At the DFT (PBEsol) level, the band of the torsion of OH bonded to Si (one mode per cell) at the reacting site before the step O-MoCl4* + SiH4 → O-MoHCl3* + SiH3Cl (earlier: MoCl5 binds at O-H and loses Cl as HCl) on hydroxylated α-cristobalite SiO2(101) (single silanols, 4.9 OH/nm²) (supercell cross-section 1.6 nm²) (remark: such values missed their lab check in r2SCAN+rVV10) shows a harmonic wavenumber of 528 cm-1.